Computed values

SiCl₂/Mo(110) adsorption system / rev-vdW-DF2 (remark: this method missed its lab check on binding energies) / Gibbs adsorption energy within the harmonic approximation at 200 °C and 10 Pa -1.77 eV / Gibbs adsorption energy within the harmonic approximation at 300 °C and 10 Pa -1.52 eV / Gibbs adsorption energy within the harmonic approximation at 400 °C and 10 Pa -1.26 eV
HCHO/Ru(0001) adsorption system / RPBE//rev-vdW-DF2 (remark: the same calculation in rev-vdW-DF2 missed its lab check on binding energies) / Gibbs adsorption energy within the harmonic approximation at 200 °C and 10 Pa 0.71 eV / Gibbs adsorption energy within the harmonic approximation at 300 °C and 10 Pa 0.97 eV / Gibbs adsorption energy within the harmonic approximation at 400 °C and 10 Pa 1.22 eV